Computed values

| formula | space group | functional | heat of formation [eV per atom] |
|---|---|---|---|
| rhombohedral bismuth scandium indium oxide (Bi$_2$ScInO$_6$) | R3 | r2SCAN meta-GGA | -2.0 |